Simulation summary

formula	symmetry	case	method	remark	result
ZrTaC2	P4/mmm	under +6.75% shear between [001] and [110]	r2SCAN	without LO-TO splitting	maximum zone-center phonon frequency (no LO-TO splitting) 632 cm^-1
MnBi2S4	-	sheet	HSE06	-	largest local spin magnetic moment μ_spin 4.507 μ_B
SnSi5	Imm2	-	GFN1-xTB (tight binding)	without LO-TO splitting	maximum zone-center phonon frequency (no LO-TO splitting) 479 cm^-1
Nb2WMoSe8	Pmm2	-0.75% [001] uniaxial strain	r2SCAN+D3(BJ)	doubtful: the average over energy may be far from the value at the Fermi level itself, and can even change the other way	density of states within about 0.4 eV of the Fermi energy 0.436 states/eV per atom